Ge2C3Si3 [P3m1] by rev-vdW-DF2 => enthalpy of formation 0.24 eV atom⁻¹
Zr4Ni3PdSn4 [P-43m] by PET-OMat-S (machine-learned potential) => enthalpy of formation -0.70 eV atom⁻¹
Au3AgIn [P3m1] by DFT-PBE => enthalpy of formation -0.07 eV atom⁻¹
BaAgAs [P63/mmc] by SCAN (remark: doubtful: it includes the strain energy of another functional's geometry) => enthalpy of formation -0.92 eV atom⁻¹
marcasite-type OsP2 [Pnnm] by DFT (LDA) (remark: doubtful: it includes the strain energy of another functional's geometry) => enthalpy of formation -0.61 eV atom⁻¹ [experiment: formation enthalpy -31.5 kcal/mol (298 K)]
thallium indium disulfide [I222] by DFT-PBEsol => enthalpy of formation -0.33 eV atom⁻¹
ordered Sn0.5Ge0.5SSe [Pm], isolated sheet, 1-layer by SCAN (remark: doubtful: it includes the strain energy of another functional's geometry) => enthalpy of formation -0.25 eV atom⁻¹
TaOs2Al [Fm-3m] by DFT-PBEsol => enthalpy of formation -0.50 eV atom⁻¹
Bi5SbSe9, isolated sheet by PET-OMat-S (machine-learned potential) => enthalpy of formation -0.36 eV atom⁻¹
TaMo3N4 [P-3m1] by PET-OMAD-S (machine-learned potential) => enthalpy of formation -0.74 eV atom⁻¹
ordered Sn0.5Si2Ge0.5C2 [Cm] by revPBE (remark: doubtful: it includes the strain energy of another functional's geometry) => enthalpy of formation 0.25 eV atom⁻¹
ordered Cd0.25Zn0.75O [P3m1] by DFT-PBEsol => enthalpy of formation -1.32 eV atom⁻¹
ReFe3 [P63/mmc] by DFT-r2SCAN => enthalpy of formation 0.39 eV atom⁻¹
AgBiAsI [P3m1] by WC (remark: doubtful: it includes the strain energy of another functional's geometry) => enthalpy of formation -0.16 eV atom⁻¹
Pt3SeS5 [P3m1] by DFT (LDA) (remark: doubtful: it includes the strain energy of another functional's geometry) => enthalpy of formation -0.50 eV atom⁻¹
ordered Si0.5Ge1.5As2O [P1] by MACE-MPA-0 (machine-learned potential) => enthalpy of formation -0.51 eV atom⁻¹